Calculated properties

Calculations on the etch step *Ga + *OH + HF(g) + H2O(g) → *Ga-F + H2O(g) + H2O(g) (HF turning OH into H2O, with H2O as the proton's relay) on OH/H2O-terminated GaN(0001) (3:1 ratio, one ligand on every top Ga) (1.05 nm² slab cell) with HSE06-D3(BJ)//r2SCAN+rVV10 (remark: not checked against measurements; a barrierless path may exist; a lower path may exist; the polar slab has an unscreened field; the surface is metastable, as it has a lower form) yield an ETS relative to the separated reactants of -0.81 eV and a reverse reaction barrier with an intermediate as the initial state of 0.49 eV.
Calculations on the reaction O-H* + MoO2Cl2 → O-MoO2Cl* + HCl at a full inhibitor layer of butylphosphonic acid (bound by BuPO3H2 + OH* → PC4H10O3* + H2O; 3.4 per nm²) on a-TiO2 (4.1 OH/nm²) (in-plane cell area 1.46 nm²) with rev-vdW-DF2//r2SCAN+rVV10 (remark: not checked against measurements; a higher saddle may lie on the way; an unconfirmed saddle; one patch of a glass that a learned potential made) yield an apparent activation energy relative to the separated reactants of 2.45 eV, a ΔE‡ (from the adsorbed state) of 2.98 eV and an ETS(inhibited) − ETS(uninhibited), each at its best site of 3.07 eV.
With ωB97M-V//r2SCAN+rVV10, we obtain for the reaction Mo(CO)6 → Mo(CO)5* + CO at a full inhibitor layer of butylamine (bound by BuNH2 + OH* → C4H10N* + H2O; 3.6 per nm²), less one molecule per cell, on amorphous Al2O3 with 7.2 OH per nm² (1.11 nm² cell) (remark: not checked against measurements; an unconfirmed saddle; one patch of a glass that a learned potential made; the slab has a lower form) an apparent activation energy relative to the separated reactants of 0.36 eV and a ΔE‡ (from the adsorbed state) of 1.09 eV.
Calculations on the reaction [C5H4N]* + Hf(NEtMe)4 → NEtMe* + [C5H4N]Hf(NEtMe)3* (Hf(NEtMe)4 = tetrakis(ethylmethylamido)hafnium) at a full inhibitor layer of pyridine (bound by pyridine → C5H4N* + ½ H2; 4.7 per nm²), less one molecule per cell, on clean (110) facet of W (in-plane cell area 1.48 nm²) with rev-vdW-DF2//r2SCAN+rVV10 (remark: not checked against measurements; from a constrained structure, not a true saddle) yield an apparent activation energy relative to the separated reactants of 1.88 eV and a ΔE‡ (from the adsorbed state) of 2.81 eV.
With r2SCAN on r2SCAN+rVV10 geometries, we obtain for the reaction Si-C + H2O → Si-OH + H-C of one molecule with one Si-C bond in hydrogenated amorphous silicon carbonitride (SiCN:H) with 21% H (modelled as Si46N32C26H28) (lowest found in a search over such bonds) (remark: barely checked against measurements; the glass is a bond-switching model; this glass's gap and easiest reactions may be those of defects; probably about 0.2 eV too low, to judge by coupled cluster on molecules) a transition state energy ETS (referenced to the free gas and pristine glass) of 0.35 eV.
With optB88-vdW//r2SCAN+rVV10, we obtain for the reaction O-[C3H9Si]* + MoO2Cl2 → O-MoO2Cl* + [C3H9Si]Cl at a full inhibitor layer of (dimethylamino)trimethylsilane (bound by SiMe3(NMe2) + H* → SiC3H9* + C2H7N; 3.0 per nm²), less one molecule per cell, on hydroxylated monoclinic ZrO2(-111) with 4.5 bridging OH nm⁻² (in-plane cell area 1.33 nm²) (remark: not checked against measurements) an apparent activation energy relative to the separated reactants of -0.48 eV, a ΔE‡ (from the adsorbed state) of 1.46 eV, a reaction energy with the products still adsorbed, referenced to the separated reactants of -2.01 eV and a net reaction energy with reactants and products at infinite separation of -0.98 eV.
With optB88-vdW//r2SCAN+rVV10, we obtain for the reaction Ru(PhEt)(Et-chd) → Ru(PhEt)* + Et-chd (Ru(PhEt)(Et-chd) = (1-ethyl-1,4-cyclohexadiene)(ethylbenzene)ruthenium) at a full inhibitor layer of bis(dimethylamino)dimethylsilane (bound by SiMe2(NMe2)2 + H* → SiC4H12N* + C2H7N; 2.1 per nm²) on a-SiO2 (4.1 OH/nm²) (in-plane cell area 1.45 nm²) (remark: not checked against measurements; from a constrained structure, not a true saddle; one patch of a glass that a learned potential made; the slab has a lower form; the true top may be higher) an apparent activation energy relative to the separated reactants of 1.81 eV, a ΔE‡ (from the adsorbed state) of 3.02 eV and an ETS(inhibited) − ETS(uninhibited), each at its best site of 1.83 eV.
With rev-vdW-DF2 on r2SCAN+rVV10 geometries, we obtain for the reaction S-S + HF → S-F + H-S of one molecule with one S-S bond in GeS2 with an amorphous structure (average of 3 typical bonds) (remark: barely checked against measurements; a learned potential made the glass; probably about 0.2 eV too low, to judge by coupled cluster on molecules; many such bonds gave no path; at some sites a higher saddle may lie on the way) a transition state energy ETS (referenced to the free gas and pristine glass) of 1.99 eV and an Ea (from the molecule's lowest state next to the bond) of 2.32 eV.
Calculations on the reaction Mo(CO)6 → Mo(CO)5* + CO at a full inhibitor layer of butylamine (bound by BuNH2 → C4H11N*; 1.7 per nm²) on a-Si3N4 slab terminated by NH2 (4.3 nm⁻²) and NH (4.3 nm⁻²) (in-plane cell area 1.16 nm²) with ωB97M-V//r2SCAN+rVV10 (remark: not checked against measurements; its edge-sharing tetrahedra may be unusually reactive; one patch of a glass that a learned potential made; the reference layer relaxed to a lower form; the slab has a lower form) yield an apparent activation energy relative to the separated reactants of 0.45 eV, a ΔE‡ (from the adsorbed state) of 1.11 eV, an ETS(inhibited) − ETS(uninhibited), each at its best site of -0.12 eV, a reaction energy with the products still adsorbed, referenced to the separated reactants of -0.41 eV and a net reaction energy with reactants and products at infinite separation of -0.15 eV.
With optB88-vdW//r2SCAN+rVV10, we obtain for the reaction [C5H7O2]* + Hf(NMe2)4 → NMe2* + [C5H7O2]Hf(NMe2)3* (Hf(NMe2)4 = tetrakis(dimethylamido)hafnium) at a full inhibitor layer of acetylacetone (enol) (bound by Hacac + OH* → C5H7O2* + H2O; 2.8 per nm²) on Cu native-oxide surrogate, Cu2O(100) with 5.6 bridging OH per square nanometer (in-plane cell area 1.43 nm²) (remark: not checked against measurements; from a constrained structure, not a true saddle) an apparent activation energy relative to the separated reactants of 1.00 eV and a ΔE‡ (from the adsorbed state) of 1.79 eV.
Calculations on the reaction [C4H12NSi]* + Hf(NMe2)4 → NMe2* + [C4H12NSi]Hf(NMe2)3* (Hf(NMe2)4 = tetrakis(dimethylamido)hafnium) at a full inhibitor layer of bis(dimethylamino)dimethylsilane (bound by SiMe2(NMe2)2 → SiC4H12N* + C2H6N*; 1.3 per nm²) on bare (001) face of TiSi2 in the C54 structure (Strukturbericht notation) (in-plane cell area 1.57 nm²) with r2SCAN+rVV10 (remark: not checked against measurements; from a constrained structure, not a true saddle; other bonds change too; the slab has a lower form) yield an apparent activation energy relative to the separated reactants of 2.84 eV and a ΔE‡ (from the adsorbed state) of 3.53 eV.
With r2SCAN on r2SCAN+rVV10 geometries, we obtain for the reaction Si-Si + HF → Si-F + H-Si of one molecule with one Si-Si bond in glassy SiO_x at x = 1.5 (Si44O66 structural model) (representative site, bond length 2.33 Å, first shell of attacked Si: 1 O + 3 Si, first shell of leaving Si: 3 O + 1 Si at 105°, 110°, 115° to the bond) (remark: barely checked against measurements; the glass is a bond-switching model; other bonds change too; probably about 0.2 eV too low, to judge by coupled cluster on molecules) a transition state energy ETS (referenced to the free gas and pristine glass) of 1.27 eV and an Ea (from the molecule's lowest state next to the bond) of 1.13 eV.